* single Re atom on unsupported graphene with a six-carbon hole (one ring) functionalized with H, one per rim atom on all 6 rim atoms: HSE06+rVV10 on r2SCAN+rVV10 geometries (remark: the same calculation in r2SCAN+rVV10 missed its lab check) energy difference between the penetration transition state and an adatom on the pristine sheet, positive if the transition state is higher 0.25 eV
* one Re atom on free-standing monolayer 1H-MoS2 with a 21.8° tilt boundary of pentagons and heptagons, with Mo-Mo bonds: RPBE on r2SCAN+rVV10 geometries (remark: the same calculation in r2SCAN+rVV10 missed its lab check) most favorable site energy, adatom on the perfect sheet as reference -4.11 eV
* Re single atom on free-standing 1L h-BN with a four-atom vacancy cluster (one N plus three neighbours) whose 6 rim atoms are substituted by O: rev-vdW-DF2 on r2SCAN+rVV10 geometries (remark: the same calculation in r2SCAN+rVV10 missed its lab check) most favorable site energy, adatom on the perfect sheet as reference -0.05 eV, energy difference between the penetration transition state and an adatom on the pristine sheet, positive if the transition state is higher 1.51 eV
* one Re atom on a free-standing 1H-TaS₂ sheet with an isolated Ta vacancy: RPBE on rev-vdW-DF2 geometries (remark: the same calculation in r2SCAN+rVV10 missed its lab check) most favorable site energy, adatom on the perfect sheet as reference -6.57 eV
* single Re atom on freestanding 1T-HfS₂ monolayer with two S vacancies at nearest sites on opposite faces: HSE06+rVV10 on r2SCAN+rVV10 geometries (remark: the same calculation in r2SCAN+rVV10 missed its lab check) most favorable site energy, adatom on the perfect sheet as reference -1.88 eV, energy difference between the penetration transition state and an adatom on the pristine sheet, positive if the transition state is higher -0.34 eV
* single Re atom on freestanding 1H-WS₂ monolayer with an S divacancy formed by removing the top and bottom S atoms of one column: RPBE on r2SCAN+rVV10 geometries (remark: the same calculation in r2SCAN+rVV10 missed its lab check) most favorable site energy, adatom on the perfect sheet as reference -2.82 eV, energy difference between the penetration transition state and an adatom on the pristine sheet, positive if the transition state is higher 0.30 eV